1. monoclinic HfO2 in P21/c, W on Hf's site next to interstitial O, charge +1, spin 1/2, about C1 symmetry, nucleus: O with 1 O at 2.03 Å and 3 Hf at 2.09 to 2.19 Å, 2.03 Å from the atom with the most spin: HSE06 (remark: this charge is never the stable one) principal ¹⁷O hyperfine value (smallest in size) 17.0 MHz, principal ¹⁷O hyperfine value (middle in size) 17.8 MHz, principal ¹⁷O hyperfine value (largest in size) -185 MHz, core-polarization part of the isotropic ¹⁷O hyperfine coupling 58.8 MHz
2. B1 MgO, Ga incorporated on the Mg sublattice next to Sc incorporated on the Mg sublattice, charge -1, spin 1/2, about C2v symmetry, nucleus: O with 5 Mg at 2.07 to 2.12 Å and 1 Sc at 2.32 Å, 2.32 Å from the atom with the most spin, mean of 2 alike: HSE06 principal ¹⁷O hyperfine value (smallest in size) -0.57 MHz, principal ¹⁷O hyperfine value (middle in size) 1.68 MHz, principal ¹⁷O hyperfine value (largest in size) 2.18 MHz, core-polarization part of the isotropic ¹⁷O hyperfine coupling 0.16 MHz
3. sapphire (Al₂O₃), Ca incorporated on the Al sublattice next to Cu in an interstitial position, charge +1, spin 1/2, about C1 symmetry, nucleus: O with 1 Cu at 1.86 Å, 3 Al at 1.87 to 2.08 Å and 1 Ca at 2.31 Å, 1.86 Å from the atom with the most spin: HSE06 principal ¹⁷O hyperfine value (smallest in size) -17.9 MHz, principal ¹⁷O hyperfine value (middle in size) -18.1 MHz, principal ¹⁷O hyperfine value (largest in size) -76.7 MHz, core-polarization part of the isotropic ¹⁷O hyperfine coupling 15.3 MHz
4. monoclinic ZrO2 in P21/c, Al on Zr's site next to Ge on Zr's site, charge 0, spin 1/2, about C1 symmetry, nucleus: O with 4 Zr at 2.13 to 2.29 Å, 2.83 Å from the atom with the most spin: HSE06 (remark: a lower, rearranged state exists) principal ¹⁷O hyperfine value (smallest in size) -0.65 MHz, principal ¹⁷O hyperfine value (middle in size) -0.71 MHz, principal ¹⁷O hyperfine value (largest in size) -9.18 MHz, core-polarization part of the isotropic ¹⁷O hyperfine coupling 2.05 MHz
5. zircon-type HfSiO₄, F incorporated on the O sublattice next to H in an interstitial position, charge -1, spin 1/2, about C1 symmetry, nucleus: O with 1 Si at 1.61 Å and 2 Hf at 2.20 Å, 2.2 Å from the atom with the most spin: HSE06 (remark: this charge is never the stable one) principal ¹⁷O hyperfine value (smallest in size) -1.96 MHz, principal ¹⁷O hyperfine value (middle in size) 3.75 MHz, principal ¹⁷O hyperfine value (largest in size) 4.08 MHz, core-polarization part of the isotropic ¹⁷O hyperfine coupling 0.67 MHz
6. hexagonal La2O3 in P-3m1, Hf on La's site next to a vacancy of O, charge -2, spin 3/2, on the O site with 4 La at a mean 2.39 Å, about C3v symmetry, nucleus: O with 1 Hf at 2.02 Å and 3 La at 2.43 to 2.67 Å, 2.67 Å from the atom with the most spin, mean of 3 alike: HSE06 (remark: the ground state is unsure) principal ¹⁷O hyperfine value (smallest in size) 0.52 MHz, principal ¹⁷O hyperfine value (middle in size) -1.74 MHz, principal ¹⁷O hyperfine value (largest in size) -4.08 MHz, core-polarization part of the isotropic ¹⁷O hyperfine coupling 1.60 MHz
7. sinoite (Si₂N₂O), F incorporated on the O sublattice next to a N antisite on the O site, charge +1, spin 1/2, about Cs symmetry, nucleus: O with 2 Si at 1.62 to 1.63 Å, 5.18 Å from the atom with the most spin, mean of 2 alike: HSE06 principal ¹⁷O hyperfine value (smallest in size) -1.76 MHz, principal ¹⁷O hyperfine value (middle in size) -1.81 MHz, principal ¹⁷O hyperfine value (largest in size) -2.95 MHz, core-polarization part of the isotropic ¹⁷O hyperfine coupling 0.23 MHz
8. β-Ga₂O₃ in C2/m, No. 12, C incorporated on the O sublattice next to Si incorporated on the Ga sublattice, charge 0, spin 1/2, on the Ga site with 4 O at a mean 1.84 Å and the O site with 3 Ga at a mean 1.87 Å, about C1 symmetry, nucleus: O with 1 Si at 1.67 Å and 2 Ga at 2.01 to 2.06 Å, 2.8 Å from the atom with the most spin: HSE06 principal ¹⁷O hyperfine value (smallest in size) -5.42 MHz, principal ¹⁷O hyperfine value (middle in size) -5.57 MHz, principal ¹⁷O hyperfine value (largest in size) -17.2 MHz, core-polarization part of the isotropic ¹⁷O hyperfine coupling 2.88 MHz
9. zircon-type ZrSiO₄, vacancy on the Si sublattice, charge 0, spin 1, about C1 symmetry, nucleus: O with 1 O at 1.20 Å, part of the defect and with the most spin: HSE06 (remark: a lower, rearranged state exists; the state is in doubt) principal ¹⁷O hyperfine value (smallest in size) 56.1 MHz, principal ¹⁷O hyperfine value (middle in size) -90.6 MHz, principal ¹⁷O hyperfine value (largest in size) -98.4 MHz, core-polarization part of the isotropic ¹⁷O hyperfine coupling 81.7 MHz
10. rutile TiO₂, Mg incorporated on the Ti sublattice next to a vacancy on the O sublattice, charge -1, spin 1/2, about C1 symmetry, nucleus: O with 3 Ti at 1.88 to 2.05 Å, 2.05 Å from the atom with the most spin, mean of 2 alike: HSE06 principal ¹⁷O hyperfine value (smallest in size) 0.59 MHz, principal ¹⁷O hyperfine value (middle in size) 6.95 MHz, principal ¹⁷O hyperfine value (largest in size) 8.06 MHz, core-polarization part of the isotropic ¹⁷O hyperfine coupling -0.81 MHz
11. HfZrO₄ in Pc, No. 7, Al incorporated on the Hf sublattice next to N incorporated on the O sublattice, polar orthorhombic phase, Hf and Zr in alternate (001) planes, charge +1, spin 1/2, on the O site with 2 Hf and 1 Zr at a mean 2.11 Å, about C1 symmetry, nucleus: O with 2 Zr at 2.03 to 2.15 Å and 1 Hf at 2.09 Å, 2.61 Å from the atom with the most spin: HSE06 principal ¹⁷O hyperfine value (smallest in size) -4.15 MHz, principal ¹⁷O hyperfine value (middle in size) -4.41 MHz, principal ¹⁷O hyperfine value (largest in size) -19.2 MHz, core-polarization part of the isotropic ¹⁷O hyperfine coupling 3.89 MHz